Calculated properties

Calculations on interstitial oxygen close to the interface of SiO2 with the (1-100) face of 4H-SiC (1.8 Å into the 4H-SiC from interface 2, bonded to 1 C + 1 Si at charge +2, bonded to 3 Si at charge -2, Fermi level at the VBM of 4H-SiC, against O2 molecules) with HISS (remark: one site in one model; not checked against measurements) yield a defect formation energy E_f for q = +2 of -0.95 eV, a defect formation energy E_f for q = +1 of -1.40 eV and a defect formation energy E_f for q = -2 of 6.48 eV.

Calculations on CHCCCO/Ir(100) with rev-vdW-DF2 (remark: this method missed its lab check) yield a ΔE_form with CH4, H2O and H2 gases as the energy reference of 4.87 eV.